Calculated properties

formula  case  method  remark  length of the new Cl-Hf bond in the product [Å]
fluorinated ($\bar{1}$11) surface of monoclinic HfO$_2$ with 18.3 F atoms per nm²  ligand transfer F* + AlCl2(CH3) → Cl* + AlFCl(CH3), which hands Cl to a top Hf atom (originally bonded to 5 F and 3 O), 1.31 nm² cell  r²SCAN+rVV10  other bonds change too; the starting site has a lower form; the surface is metastable, as it has a lower form  2.63